Compound  Symmetry  Functional  Result
NpMnRa₂O₆  Fm3̄m  r2SCAN+U  O 2p electron count per atom (filled states) 4.9; centroid of the occupied O 2p PDOS (E_VBM = 0) -2.76 eV
Mo₂WTe₄Se₂  P3m1  r2SCAN+rVV10  W 5d electron count per atom (filled states) 4.9; centroid of the occupied W 5d PDOS (E_VBM = 0) -3.24 eV; Mo 4d electron count per atom (filled states) 5.5; centroid of the occupied Mo 4d PDOS (E_VBM = 0) -2.25 eV; Te 5s electron count per atom (filled states) 1.8; centroid of the occupied Te 5s PDOS (E_VBM = 0) -11.28 eV